Simulation summary

an O vacancy with added F near the interface of amorphous Al2O3 on amorphous InGaZnO4 (2.4 Å into the amorphous InGaZnO4 from interface 1) was studied in HISS (remark: one site in one model; a nearby site is lower; a lower state of another sort isn't counted; a lower structure may be missing; not checked against measurements), where its reaction energy of passivation with F2 as the atomic reservoir, E_F at midgap of amorphous InGaZnO4 (negative if exothermic) equals -3.77 eV and its ΔE_pass for HF → passivated defect + 1/2 H2, E_F at midgap of a-InGaZnO4 (negative = exothermic) equals -0.73 eV.
The reaction Ru(PhEt)(Et-chd) → Ru(PhEt)* + Et-chd (Ru(PhEt)(Et-chd) = (1-ethyl-1,4-cyclohexadiene)(ethylbenzene)ruthenium) on amorphous WO3 with 4.1 OH/nm² (model of the native oxide on W) (supercell area of 1.46 nm²) was studied in optB88-vdW//r²SCAN+rVV10 (remark: r2SCAN+rVV10 missed its lab check on barriers; a lower path may exist; from a constrained structure, not a true saddle; may be too low, as electrons probably enter the slab's coarsely sampled conduction band; one patch of a glass that a learned potential made), where its E_TS relative to the separated reactants equals -0.47 eV.
Within DFT-r2SCAN, a Zn atom (bonded to 4 O; 3.16 Å from the defect) at an O vacancy holding one H (charge +1; as H on metal; the missing O was bonded to 1 Ga and 3 Zn; nearest metals Ga at 1.7 Å, Zn at 1.9 Å, Zn at 2.5 Å, Zn at 2.6 Å and Zn at 3.2 Å) in non-crystalline In–Ga–Zn oxide with [In]:[Ga]:[Zn] = 1:1:4 (remark: such values missed their lab check; a learned potential made the glass; includes a lasting rearrangement of the glass) is found to have a ⁶⁷Zn quadrupole coupling C_Q (eQV_zz/h) of 47.9 MHz and a quadrupolar asymmetry of 0.35.
An O atom (bonded to 2 In and 1 Zn at 2.01 to 2.17 Å) in amorphous In-Ga-Zn oxide (In:Ga:Zn = 10:1:1) (defect-free, quenched sample 2) was studied in r²SCAN with semicore states (remark: such values missed their lab check; a learned potential made the glass), where its ¹⁷O quadrupolar coupling constant C_Q equals 3.19 MHz.
the gas-phase reaction Hf(NEtMe)4 → HfH(NEtMe)3 + MeN=CHMe was studied in transition-state theory on r²SCAN-D4//PBE0-D3(BJ) (remark: not checked against measurements; the saddle lies below the separated products), where its log10 of the first-order rate coefficient at the high-pressure limit, in s⁻¹, at 200 °C equals -5.2, its log10 of the first-order rate coefficient at the high-pressure limit, in s⁻¹, at 300 °C equals -2.0 and its log10 of the first-order rate coefficient at the high-pressure limit, in s⁻¹, at 400 °C equals 0.3.
Within r²SCAN+rVV10, the band of the antisymmetric C-H stretch of CH3 bonded to Si (the lower in wavenumber of 2 such; 2 modes per cell) at the reacting site after the step SiMe3(NMe2) → SiMe3* + NMe2* on pristine α-Al2O3(0001) (simulation cell of 1.4 nm²) (remark: the product may have lower forms) is found to have an average interatomic distance in the bonds that stretch of 1.095 angstrom and a Cartesian IFC between the bonded atoms in the bond direction of 29.8 eV/Å².
an isolated H⁰–La⁰ atom pair (lowest of the calculated electronic states) was studied in scalar-relativistic r²SCAN, where its splitting between the two lowest-energy electron configurations found (R = 0.7 Å) equals 0.07 eV, its splitting between the two lowest-energy electron configurations found (R = 0.8 Å) equals 0.05 eV, its splitting between the two lowest-energy electron configurations found (R = 0.9 Å) equals 0.06 eV, its splitting between the two lowest-energy electron configurations found (R = 1 Å) equals 0.07 eV, its splitting between the two lowest-energy electron configurations found (R = 1.1 Å) equals 0.06 eV and its splitting between the two lowest-energy electron configurations found (R = 1.2 Å) equals 0.05 eV.
Within DFT-PBEsol, the Ti site occupied by Al in a stack of amorphous Al2O3 between two TiN(001) contacts (topmost electrode plane facing the oxide at interface 1, 5 N + 1 O ligands, N_s = 8.6×10¹³ cm⁻²) (remark: one site in one model; only its sign was checked against measurements) is found to have an electron Schottky barrier shift (positive if the effective work function rises) of -0.04 eV.
Within DFT-r2SCAN, an O atom (bonded to 3 Ga; 2.62 Å from the defect) at interstitial H (charge -1; as H on metal; nearest metals Ga at 1.6 Å, Ga at 2.5 Å, Zn at 2.8 Å, Zn at 2.9 Å and Zn at 3.4 Å) in non-crystalline In–Ga–Zn oxide with [In]:[Ga]:[Zn] = 1:3:2 (remark: not checked against measurements; a learned potential made the glass; usually not the lowest form at this charge; includes a lasting rearrangement of the glass; without the cell's charged background, about 0.2 eV higher per unit of positive charge; with the core hole its sign may differ) is found to have an initial-state oxygen 1s core-electron binding energy minus its mean value in the film without defects of 0.15 eV and a defect-induced initial-state shift in the O 1s binding energy of the same atom of -0.17 eV.
Zr substituting for Ti paired with a Ti vacancy in osbornite (titanium(III) nitride) (minimum-energy geometry along the jump path) was studied in DFT-PBEsol (remark: not checked against measurements), where its relaxation volume ΔV_rel equals 2.6 Å³.
Substitutional N paired with substitutional P in diamond-cubic germanium (space group Fd-3m) (at the measured lattice, charge 0, atom: P with 3 Ge at 2.36 Å, part of the defect) was studied in HSE06 ΔSCF on r²SCAN geometries (remark: such values missed their lab check, which had only other elements; one k-point can split like atoms by about 0.3 eV), where its P 2p core-level binding energy shift relative to substitutional P on the Ge site in charge state +1 equals -1.25 eV.
Within rev-vdW-DF2, SiI2 adsorbed on Si/Ti-terminated Ti5Si3(0001) (remark: this method missed its lab check on binding energies; the program warned about an electronic state; some starts fell apart, so it may be short-lived) is found to have a harmonic Gibbs free energy of adsorption at 10 Pa and 200 °C of -2.57 eV, a harmonic Gibbs free energy of adsorption at 10 Pa and 300 °C of -2.30 eV and a harmonic Gibbs free energy of adsorption at 10 Pa and 400 °C of -2.03 eV.